Computed values

Within r2SCAN+U, In2PuO6 [P42/mnm] is found to have a saturation magnetisation μ_0M_s of 0.19 T.

Y5AuSb2 [Pnma] was studied in r2SCAN+rVV10, where its saturation magnetisation μ_0M_s equals 0.065 T and its P(EF) equals 1 %.

Within r2SCAN meta-GGA, NbMnCoIr [Pmmm] is found to have a saturation magnetisation μ_0M_s of 1.15 T and a P(EF) of 59 %.

Y4GeBi2 [I-42d] was studied in r2SCAN+rVV10, where its saturation magnetisation μ_0M_s equals 0.12 T and its P(EF) equals 74 %.

Within r2SCAN meta-GGA, La5Si3N [I4/mcm] is found to have a saturation magnetisation μ_0M_s of 0.086 T and a P(EF) of 52 %.

LaAl12O19 [P63mc] was studied in r2SCAN meta-GGA, where its saturation magnetisation μ_0M_s equals 0.026 T and its P(EF) equals 80 %.

Within r2SCAN+U, CsTi(SO4)2 [P-1] is found to have a saturation magnetisation μ_0M_s of 0.062 T.

Within r2SCAN meta-GGA, FeRuIrAl [F-43m] is found to have a saturation magnetisation μ_0M_s of 0.90 T and a P(EF) of 69 %.